Q: What does r2SCAN+rVV10 give for a loss peak (mostly the O-H stretch of OH bonded to Si) in the infrared difference spectrum (after less before, reacting groups only, field normal to the surface, 20 cm-1 line width) of the step O-H* + SiMe2(NMe2)2 → O-SiMe(NMe2)2* + CH4 on amorphous SiO2 with 4.1 OH/nm² (simulation cell of 1.5 nm²) (remark: not checked against measurements; one small patch, and a learned potential made the glass; the product may have lower forms)?
A: The magnitude of the negative IR difference peak per cell, as the intensity of one line of equal height is 60 km/mol.